Computed values

According to B3LYP, Mg3Zn2S4Te (P1) (remark: doubtful: it includes the strain energy of another functional's geometry) has an energy of mixing ΔE_mix (reference states: Zn5S4Te and Mg5S4Te, both in space group I-4) of 16.26 meV/atom. According to OFR2, triclinic Zn4MgS4Te (P1) (remark: doubtful: it includes the strain energy of another functional's geometry) has an energy of mixing ΔE_mix (reference states: Zn5S4Te and Mg5S4Te, both in space group I-4) of 9.560 meV/atom.